## SiCl$_2$ (C2/c)
r²SCAN+rVV10 results
electron mass (along a): 2.1 m_e
electron mass (along b): 2.7 m_e
electron mass (normal to the ab plane): 3.5 m_e

## Sr3Au2In7 (R-3m)
DFT (r2SCAN) results
mean Bader basin volume (Sr): 21.7 Å³
mean Bader basin volume (Au): 27.2 Å³
mean Bader basin volume (In): 28.7 Å³